DFT results

1. monoclinic Ba2BiSbO6: DFT (PBEsol) enthalpy of formation -2.11 eV atom⁻¹
2. monoclinic AgH3NBr (space group P21/m), (010) facet, 8.9 Å thick film: hybrid DFT (HSE06) calculated energy band gap 3.73 eV
3. tetragonal Ag4Si (space group P-421c), (001) facet, 8.6 Å thick film: DFT (PBEsol) surface energy σ 1.26 J/m²
4. orthorhombic Rb2ZrSb2 (space group Ibam): DFT (PBEsol) polycrystalline shear wave velocity 1.188 km s⁻¹, Debye temperature from elastic wave velocities 114.3 K
5. tetragonal Ni15Sn4Sb (space group P4/mmm): DFT (PBEsol) K0 192 GPa
6. hexagonal Sc3FeIn3Ge2 (space group P-62m), (10-10) facet, 18.3 Å thick film: DFT (LDA) (remark: doubtful: it includes the strain energy of another functional's geometry) surface energy σ 1.26 J/m²
7. orthorhombic HfTi5NbN7 (space group Imm2): WC near-Fermi-level density of states (DOS, window half-width ≈ 0.4 eV) 0.417 states/eV per atom
8. hexagonal CdO (space group P63/mmc), (0001) facet, 9.5 Å thick film: HSE12 (remark: doubtful: this k-mesh is coarse for a metal) CBM depth below vacuum 4.14 eV
9. orthorhombic MgVO3 (space group Cmcm): HISS calculated highest occupied to lowest unoccupied eigenvalue gap 5.478 eV, maximum site-projected spin moment 0.782 μB
10. triclinic K2Li2TiS4 (space group P1): DFT (PBEsol) (remark: doubtful) orientationally averaged effective hole mass (harmonic average) 4.987 m_0
11. hexagonal TiWMo2Co12 (space group P-6m2): r²SCAN+SOC near-Fermi-level density of states (DOS, window half-width ≈ 0.4 eV) 0.854 states/eV per atom
12. tetragonal ZrCuSiP (space group P4/nmm), (100) facet, 5.3 Å thick film: DFT (LDA) near-Fermi-level density of states (DOS, window half-width ≈ 0.2 eV) 0.793 states/eV per atom
13. K2MgZrS4 (space group P2/m): PET-MAD-S 1.6 (machine-learned potential) arithmetic mean of the Voigt and Reuss shear moduli 31.33 GPa, Young's modulus E in the Hill approximation 77.89 GPa, ν (Hill average) 0.243, longitudinal wave velocity of the polycrystalline aggregate 5.641 km s⁻¹, polycrystalline shear wave velocity 3.286 km s⁻¹, Debye temperature from elastic wave velocities 381.4 K
14. monoclinic RuBiAs (space group P21/c), (001) facet, 9.0 Å thick film: vdW-DF2 E_vac − EF 4.80 eV
15. La4Zr3TiSi4 (space group I-42m): SCAN+rVV10 mean atomic volume 24.2 Å^3/atom
16. ZrPdSb (space group Pnma), neutral Pd-on-Zr antisite, 24-atom cell: OFR2 near-Fermi-level density of states (DOS, window half-width ≈ 0.4 eV) 0.469 states/eV per atom
17. Mn2NiAl3 (space group P4/mmm): SevenNet-0 (machine-learned potential) frequency of the lowest Γ-point optical mode (negative values denote imaginary frequencies) 116.5 1/cm
18. MgTl2SiSe4 (space group I-42m), (100) surface, 11.9 Å film: hybrid DFT (HSE06) VBM depth below vacuum 6.26 eV
19. tetragonal InGa2AlP4 (space group P-42m), Ge_{Ga}, 1/8 substitution: PET-OMat-S (machine-learned potential) substitution energy 1.05 eV
20. triclinic Zr5V2C2N5 (space group P1), Vac_{N} (q = 0) (site 3 of 5), relative to the pure elements, supercell of 28 atoms: r²SCAN+rVV10 (remark: doubtful: the cells may differ in a second way, such as a distortion that only some of them made, so their differences needn't come from the stated change) energy of formation 3.74 eV
21. hexagonal Y2ZrIr3 (space group P63/mmc), (10-10) facet, 4.9 Å thick film: DFT (r2SCAN) surface energy σ 1.87 J/m²
22. cubic V6PtGa (space group Pm-3), Vac_{Ga} (q = 0), 32-atom supercell: hybrid DFT (HSE06) near-Fermi-level density of states (DOS, window half-width ≈ 0.4 eV) 0.751 states/eV per atom
23. tetragonal FePtNi2 (space group I4/mmm), Pt_{Ni} (q = 0) (site 2 of 2), 48-atom supercell: DFT (PBEsol) near-Fermi-level density of states (DOS, window half-width ≈ 0.4 eV) 0.914 states/eV per atom, electron spin polarization in an energy window around EF -49.39 %, total magnetization of the cell 56.22 μB, maximum site-projected spin moment 3.040 μB
24. cubic HfCrRuAl (space group F-43m), V_{Al} (q = 0), 32-atom supercell: DFT (r2SCAN) (remark: doubtful: the moment doesn't fit the electron count, so bands are partly filled on this k-mesh) calculated highest occupied to lowest unoccupied eigenvalue gap 0.000 eV
25. orthorhombic LaPd2Au (space group Pmma), (001) facet, 20.5 Å thick film: DFT (PBEsol) E_vac − EF 3.89 eV
26. rhombohedral RhPt4 (space group R-3m), (10-11) facet, 4.8 Å thick film: PET-OMAD-S (machine-learned potential) surface energy σ 1.99 J/m²
27. rhombohedral ordered RhAl0.125Ga0.875 (space group R3): hybrid DFT (HSE06) (remark: doubtful: it includes the strain energy of another functional's geometry) mixing energy relative to RhAl and RhGa in the P213 structure -0.376 meV atom⁻¹
28. tetragonal Hf2TiGe2 (space group P4/mbm), N_{i} (q = 0), relative to the pure elements, supercell of 30 atoms: hybrid DFT (HSE06) (remark: doubtful: it includes the strain energy of another functional's geometry) energy of formation -3.07 eV
29. tetragonal In4AlP4As (space group I-4m2), (100) facet, 6.2 Å thick film: optPBE-vdW calculated energy band gap 0.39 eV
30. cubic GdAgCu4 (space group F-43m), Au_{Cu}, 1/16 substitution: DFT (PBEsol) substitution energy -0.52 eV
31. tetragonal Mo2RuCu (space group P4mm), (110) facet, 6.7 Å thick film: DFT (r2SCAN) surface energy σ 2.32 J/m²
32. monoclinic HgZn4S2Te3 (space group Cm): DFT (PBEsol) CBM effective mass 0.07 m_0